Computed values

Formula  Symmetry  Theory  Strongest Raman line efficiency [×10⁻⁹ per cm per sr]  Total Raman efficiency [×10⁻⁹ per cm per sr]
Fe3AlC  R-3m  r2SCAN  0  0
TaO  Pm-3m  r2SCAN  0  0
GdTe  Fm-3m  r2SCAN+rVV10  0  0
B1 LaAs  -  r2SCAN+rVV10  0  0